According to HSE06 on r2SCAN geometries, an O atom (bonded to 3 In and 1 Zn; 2.74 Å from the defect) at interstitial H (charge +1; as a hydroxyl; nearest metals Zn at 2.2 Å, Zn at 2.4 Å, Zn at 2.5 Å, In at 2.6 Å and In at 2.7 Å) in a-In-Zn-O (cation ratio In:Zn = 1:1) (remark: such values missed their lab check; a learned potential made the glass; includes a lasting rearrangement of the glass) has a quadrupole coupling C_Q of ¹⁷O of 2.27 MHz.

According to vdW-DF2, B2H6(ads) on clean Mo(110) (coverage 0.89 per nm², reacted: split into B2H5 (on Mo) and H (on Mo), 2 B-H bonds opened) has a shortest bond from adsorbate B to surface Mo of 2.36 Å.

According to ωB97M-V//ωB97X-D3(BJ), gaseous Si(NMe2)2(OEt) (name: bis(dimethylamido)(ethoxo)silicon) has a Si 3p share of the orbital emptied by vertical ionization of 37 %, a Si 3s share of the orbital emptied by vertical ionization of 20 %, a N 2p share of the orbital emptied by vertical ionization of 19 %, a O 2p share of the orbital emptied by vertical ionization of 8 %, a C 2p share of the orbital emptied by vertical ionization of 4 % and a H 1s share of the orbital emptied by vertical ionization of 4 %.

At the LC-ωPBE-D3(BJ)/SMD//B3LYP-D4 level, the aqueous cleavage of the Si-O bond of Si(OH)-O at a corner of the prism Si6O9, on the edge between its two triangles, whose other corners bear H (a cluster model of SiO2) by HF with H3O⁺ (3 further explicit waters, etchant at 1 mol/L, its parts already together, an alternative to the lowest path found, associative path) (remark: this method missed its lab check) shows a Gibbs energy barrier at 25 °C (largest rise from the reactants or any minimum reached first) of 73.8 kJ/mol.

At the optB88-vdW//rev-vdW-DF2 level, the reaction Ru(dmbd)(CO)* → Ru(dmbd)* + CO* on Ru(0001) (dmbd: 2,3-dimethylbutadiene) (remark: this method puts whole depositions too far uphill) shows a reaction energy (each species adsorbed separately) of -0.13 eV.

At the binary-encounter-Bethe (BEB) theory on Hartree-Fock orbitals with an ωB97M-V threshold level, gaseous AlMe2(NCO) (name: (isocyanato)dimethylaluminium) (remark: not checked against measurements) shows an electron-impact ionization rate coefficient (Maxwellian electrons, kT = 2 eV) of 2e-16 m³/s, an electron-impact ionization rate coefficient (Maxwellian electrons, kT = 3 eV) of 1.9e-15 m³/s, an electron-impact ionization rate coefficient (Maxwellian electrons, kT = 5 eV) of 1.4e-14 m³/s and an electron-impact ionization rate coefficient (Maxwellian electrons, kT = 10 eV) of 7.9e-14 m³/s.

At the a collision-limit estimate on r2SCAN-D4//PBE0-D3(BJ) level, the gas-phase reaction [Ga(NCO)3]2 → 2 Ga(NCO)3 (remark: not checked against measurements) shows a log10 of an upper bound on the high-pressure rate constant in s⁻¹ (200 °C) of 1.7, a log10 of an upper bound on the high-pressure rate constant in s⁻¹ (300 °C) of 4.7 and a log10 of an upper bound on the high-pressure rate constant in s⁻¹ (400 °C) of 6.7.

According to rev-vdW-DF2, the band of the skeletal bend at CH bonded to two C (mixed with the skeletal bend at C bonded to two C and N; the 3rd highest in wavenumber of 3 such; one mode per cell) at the reacting site after the step OH* + aniline → NHPh* + H2O on hydroxylated m-HfO2(-111) (2.3 terminal OH and 2.3 μ-OH per nm²) (simulation cell of 1.3 nm²) (remark: not checked against measurements; the product may have lower forms) has an infrared intensity (per cell, field normal to the surface) of 0.5 km/mol.

At the ωB97X-D3(BJ) level, an intermediate of the gas-phase ligand exchange NiCl2 + AlH3 → NiHCl + AlH2Cl (triplet, with both the old and the new bonds) shows a Al-Cl distance (bond that the reaction forms) of 2.18 Å and a Al-Cl Mayer bond order (bond that the reaction forms) of 0.88.

According to optB88-vdW//rev-vdW-DF2, Cl adatom on Ir(111) precovered with 7.8 Cl atoms per nm² (A = 1.03 nm²) (remark: the same calculation in rev-vdW-DF2 missed its lab check on clean surfaces; the search may have missed a lower arrangement of the layer) has an adsorption energy (negative if bound) of -2.32 eV and a change in adsorption energy from the clean surface (positive if weaker) of 0.80 eV.

According to rev-vdW-DF2, an adlayer of acac on Co/Si-terminated CoSi2(110) (1.62 nm² cell, acac: acetylacetonate) has a work function (0.6 per nm²) of 4.71 eV, a mean Bader charge per adsorbate (0.6 per nm²) of -2.18 e, a work function (1.2 per nm²) of 4.58 eV, a mean Bader charge per adsorbate (1.2 per nm²) of -2.46 e, a work function (1.9 per nm²) of 4.25 eV and a mean Bader charge per adsorbate (1.9 per nm²) of -2.22 e.

At the r2SCAN+rVV10 level, AlN with dual cation substitution by Mg (4.17%) and Ti (4.17%) in the layered-hexagonal (h-BN-type) phase, layers held planar (stress-free, Al44Mg2Ti2N48 SQS supercell, one configuration) (remark: not checked against measurements) shows an energy relative to the wurtzite phase of 175.9 meV per formula unit.

At the r2SCAN+rVV10 level, the reaction Zr(NMe2)4 → Zr(NMe2)3* + NMe2* (with further changes of bonds; Zr(NMe2)4 = tetrakis(dimethylamido)zirconium) on hydroxylated monoclinic ZrO2(-111) with 4.5 bridging OH nm⁻² (supercell area of 1.33 nm²) (remark: other bonds change too) shows a length of the new Zr-O bond in the product of 1.94 Å and a length of the new N-Zr bond in the product of 2.47 Å.

According to transition-state theory on optB88-vdW//r2SCAN+rVV10 (no better than guessing on published processes), the initial uptake of MoO2Cl2 after the inhibitor (dimethylamino)trimethylsilane (100 Pa; a full layer wherever it stays) on bare Mo(110) versus 4H-SiC(0001), with one OH on each top Si atom (precursor partial pressure 10 Pa) (remark: r2SCAN+rVV10 missed its lab check on sticking probabilities; first steps on ideal surfaces, not a film's selectivity; this approach missed its lab check on selectivity; uptake on Mo(110) may be too high; uptake on hydroxylated SiC is rough) has a log10 of the uptake rate on Mo(110) over that on hydroxylated SiC (250 °C) of 8.5, a log10 of the uptake rate on Mo(110) over that on hydroxylated SiC (400 °C) of 7.9 and a log10 of the uptake rate on Mo(110) over that on hydroxylated SiC (550 °C) of 7.5.

According to LDA, a 5-layer stack of WS2 in AbA BcB CaC BcB CaC stacking (stacking listed bottom to top, anions in uppercase) (remark: not checked against measurements) has a spacing between the facing atomic planes of layers 1 and 2 (from the bottom) of 2.936 Å, a spacing between the facing atomic planes of layers 2 and 3 (from the bottom) of 2.942 Å, a spacing between the facing atomic planes of layers 3 and 4 (from the bottom) of 2.944 Å and a spacing between the facing atomic planes of layers 4 and 5 (from the bottom) of 2.939 Å.

According to rev-vdW-DF2//r2SCAN+rVV10, the removal of one surface atom as TiBr(g) on initially bare TiN(100), after adsorbing 5.6 Br per nm² (0.71 nm² cell) (remark: not checked against measurements; an upper bound) has a removal energy (at the easiest site found, with any ligands taken from the surface) of 8.08 eV.

At the r2SCAN with semicore states level, an O atom (bonded to 1 In and 2 Ga at 1.82 to 2.15 Å) in amorphous In-Ga-Zn oxide (In:Ga:Zn = 2:2:1) (defect-free, quenched sample 5) (remark: such values missed their lab check; a learned potential made the glass) shows a quadrupole coupling C_Q of ¹⁷O of 5.31 MHz.

According to RPBE//r2SCAN+rVV10, the reaction N-H* + SiI4 → N-SiI3* + HI (first ligand exchange) on β-Si3N4(0001) terminated with 6.0 NH2 and 6.0 NH groups per nm² (surface supercell of 1.50 nm²) (remark: r2SCAN+rVV10 missed its lab check on barriers; a lower path may exist) has an activation barrier (from the adsorbed state) of 1.61 eV, a transition-state energy (relative to the separated reactants) of 1.86 eV, a reverse barrier (from the adsorbed products) of 1.08 eV and an overall barrier (largest rise from any state to a later one, desorption included) of 1.86 eV.

According to rev-vdW-DF2, the surface dissociation step CH2CHCC* + * → CHCHCC* + H* on Al/Co-terminated CoAl(110) has a C-H distance in the transition state (breaking bond) of 1.65 Å, a magnitude of the transition state's imaginary frequency (rigid slab) of 672 cm-1, a net Bader charge on the adsorbate in the transition state of -1.58 e and a zero-point correction to the forward barrier of -0.10 eV.

According to harmonic transition-state theory on rev-vdW-DF2, the reaction CH3CHCH* → CH3CCH* + H* on Ni/Si-terminated NiSi(111) (remark: this method missed its lab check on barriers) has a log10 of the forward rate constant in s⁻¹ (200 °C) of 0.8, a log10 of the forward rate constant in s⁻¹ (300 °C) of 3.0, a log10 of the forward rate constant in s⁻¹ (400 °C) of 4.5 and a log10 of the backward rate constant in s⁻¹ (300 °C, per site at unit coverages) of 2.6.

At the optB88-vdW//rev-vdW-DF2 level, Al/Ir-terminated IrAl(110) with adsorbed CH3CH2CH2CH2 (remark: the same calculation in rev-vdW-DF2 missed its lab check) shows a formation energy (against CH4(g) and H2(g)) of 2.02 eV.

According to PBEsol ΔSCF on r2SCAN geometries, silicon incorporated on the arsenic sublattice complexed with nitrogen incorporated on the arsenic sublattice in ZB AsGa (charge -1, atom: N with 4 Ga at 2.05 to 2.10 Å, part of the defect) (remark: such values missed their lab check; one k-point can split like atoms by about 0.3 eV; less sure, as charge may have moved towards the hole) has a core-level N 1s binding-energy shift (relative to N on As's site at charge 0) of -0.26 eV.

According to ωB97X-D3(BJ), gaseous In(NCO)2⁻ (singlet, anion of: bis(isocyanato)indium) has a In-N distance (center to ligand) of 2.225 Å and a N-In-N angle of 92 degrees.

At the DD-PBE0 level, the N_O defect in a-In-Ga-Zn-O with a cation ratio of In:Ga:Zn = 1:2:1 (at an O site originally bonded to Ga at 1.84 Å, Zn at 1.88 Å, Ga at 1.88 Å, Fermi level at the conduction band minimum, against ½N2 and ½O2) (remark: a learned potential made the glass; not checked against measurements, and a related check on crystals missed; one site in one model; may include the glass's own relaxation) shows a formation energy (charge +1) of 5.01 eV and a formation energy (charge -1) of 3.08 eV.

According to r²SCAN, a Zn atom (bonded to 5 O at 1.96 to 2.12 Å) in amorphous InGaZnO_x (In/Ga/Zn molar ratio 1/1/4) (quenched structure 1, no defects) (remark: such values missed their lab check; a learned potential made the glass) has a quadrupole coupling C_Q of ⁶⁷Zn of -20.5 MHz and a field-gradient asymmetry η of 0.29.

At the LAK on r2SCAN geometries level, an In atom (bonded to 6 O; 2.71 Å from the defect) at interstitial H (charge +1; as a hydroxyl; nearest metals Zn at 2.3 Å, In at 2.6 Å, In at 2.7 Å, In at 2.9 Å and In at 2.9 Å) in amorphous InGaZnO_x (In/Ga/Zn molar ratio 2/1/1) (remark: such values missed their lab check, which had only other elements; a learned potential made the glass) shows a quadrupole coupling C_Q of ¹¹⁵In of 126 MHz.

At the DD-PBE0 on HSE06 geometries level, oxygen at an interstitial site complexed with chlorine incorporated on the carbon sublattice in 4H-CSi (space group P63mc) (4H polytype, charge 0, spin 1/2, on the quasi-cubic site of C, about Cs symmetry, nucleus: Si with 4 C at 1.90 to 1.91 Å, 3.38 Å from the atom with the most spin) (remark: the isotropic part lacks core polarization) shows an isotropic ²⁹Si hyperfine coupling a of -54.3 MHz and an axial ²⁹Si hyperfine coupling b (A∥ = a + 2b) of -2.22 MHz.

According to r2SCAN on r2SCAN+rVV10 geometries, a C atom (in C2H5; bonded to 2 H and C, and to 3 W of the surface) of reacted EtI (split into C2H5 (on W) and I (on W)) on bare W(110) surface (θ = 0.88 nm⁻²) (remark: other products may be lower) has a Bader charge of C (ground state) of -0.52 e, a Bader charge of C (with the core hole, counting its charge) of -1.23 e and an adsorbate's gain of Bader electrons with the core hole (which overstates the charge transfer) of 0.70.

According to PBE0-D3(BJ)//ωB97X-D3(BJ), the gas-phase dissociative ionization e⁻ + MeSO3H → CH2SO2OH + H⁺ + 2 e⁻ (parent molecule: methanesulfonic acid) (remark: not checked against measurements) has a thermochemical threshold energy at 0 K of 17.94 eV.

According to scalar-relativistic ωB97M-V, a neutral Xe atom interacting with a neutral Ta atom in vacuum (ΔE = E_pair − ΣE_atom, lowest electronic state identified) (remark: not checked against measurements) has an interaction energy (0.4 Å apart) of 8456.0 eV, an interaction energy (0.45 Å apart) of 5842.3 eV, an interaction energy (0.5 Å apart) of 4173.3 eV, an interaction energy (0.6 Å apart) of 2288.8 eV, an interaction energy (0.7 Å apart) of 1313.4 eV and an interaction energy (0.8 Å apart) of 781.7 eV.

At the r2SCAN+rVV10 level, the reaction H* + H* → H2(g) (recombinative desorption) at the two atoms of one dimer (Si-H and Si-H) on H-covered Si(001)-2×1, with one Sn atom just under the site (surface supercell of 2.36 nm²) (remark: not checked against measurements) shows a reaction energy (to the separated products) of 2.15 eV, a reaction energy (to the adsorbed products, before desorption) of 2.10 eV and a desorption energy of the gaseous product of 0.05 eV.

According to B2GP-PLYP-D3(BJ)//ωB97X-D3(BJ), gaseous MoMeCl (name: chloro(methyl)molybdenum) (remark: not checked against measurements) has a vertical ionization energy of 8.16 eV, an adiabatic ionization energy of 8.01 eV, an adiabatic electron affinity of 1.47 eV and an anion vertical detachment energy of 2.42 eV.